DFT results

r²SCAN run on Cr3MoV2 (#65) finished: permittivity at 633 nm (ε1) = 18, permittivity at 633 nm (ε2) = 32
r²SCAN+rVV10 run on URb4S5 (#79) finished: energy above hull = 61 meV/atom, cohesive energy = 3.91 eV/atom, density = 3.86 g/cm³, formation energy with spin-orbit coupling = -1.457 eV/atom
r²SCAN+rVV10 run on Be2CeBa2As4 (#12) finished: electron mass (along b) = 9.3 m_e
r²SCAN run on Ni9Ti2Zr (#166) finished: field gradient Vzz (Zr) = -3.48 ×10²¹ V/m², field gradient's asymmetry (Zr) = 0.00, quadrupole coupling size (Zr) = 14.8 MHz, highest NQR line (Zr) = 4.44 MHz, field gradient Vzz (Ti) = -1.00 ×10²¹ V/m², field gradient's asymmetry (Ti) = 0.00